Computed values

Calculations on the zinc lead bismuth antimonide ZnPbBiSb in No. 160 with r²SCAN+rVV10 yield an average volume per atom of 33.8 Å³/atom.
With r²SCAN with the gap of G0W0 from r²SCAN, with independent particles, we obtain for Bi4Sr8H2O in No. 139 (gap: G0W0, wavelength: 248, period: 100, width: 30, height: 150) a refractive index n of the film at 248 nm of 2.04 and an imaginary refractive index k of the film at 248 nm of 2.01.